Simulation summary

1. BiAuO2 (space group No. 11): r2SCAN+rVV10 Bi-projected mean phonon frequency 105 cm-1, Au-projected mean phonon frequency 99 cm-1, O-projected mean phonon frequency 396 cm-1
2. TaW (space group Fd-3m): r²SCAN Ta-projected mean phonon frequency 152 cm-1, W-projected mean phonon frequency 147 cm-1
3. CrS2 (space group No. 160): r2SCAN+rVV10 Cr-projected mean phonon frequency 284 cm-1, S-projected mean phonon frequency 287 cm-1
4. Cs2PdC2 (space group P-3m1): r²SCAN Cs-projected mean phonon frequency 53 cm-1, Pd-projected mean phonon frequency 121 cm-1, C-projected mean phonon frequency 602 cm-1
5. Ta2Co (space group I4/mcm): r²SCAN Ta-projected mean phonon frequency 125 cm-1, Co-projected mean phonon frequency 222 cm-1
6. rock-salt MnN (space group No. 225): r²SCAN Mn-projected mean phonon frequency 228 cm-1, N-projected mean phonon frequency 415 cm-1
7. Cs3GaSe3 (space group No. 14): r2SCAN+rVV10 Cs-projected mean phonon frequency 55 cm-1, Ga-projected mean phonon frequency 174 cm-1, Se-projected mean phonon frequency 117 cm-1
8. Pd2Sn (space group No. 62): r²SCAN Pd-projected mean phonon frequency 115 cm-1, Sn-projected mean phonon frequency 133 cm-1
9. AgGeSbO5 (space group No. 15): r²SCAN Ag-projected mean phonon frequency 92 cm-1, Ge-projected mean phonon frequency 297 cm-1, Sb-projected mean phonon frequency 239 cm-1, O-projected mean phonon frequency 459 cm-1
10. AgHfO(PO4) (space group No. 15): r²SCAN Ag-projected mean phonon frequency 79 cm-1, Hf-projected mean phonon frequency 151 cm-1, P-projected mean phonon frequency 639 cm-1, O-projected mean phonon frequency 485 cm-1
11. C9H7NO4Zn (space group No. 15): r2SCAN+rVV10 N-projected mean phonon frequency 766 cm-1, H-projected mean phonon frequency 1644 cm-1, Zn-projected mean phonon frequency 172 cm-1, C-projected mean phonon frequency 890 cm-1, O-projected mean phonon frequency 510 cm-1
12. TiAl2 (space group No. 141): r²SCAN Ti-projected mean phonon frequency 234 cm-1, Al-projected mean phonon frequency 280 cm-1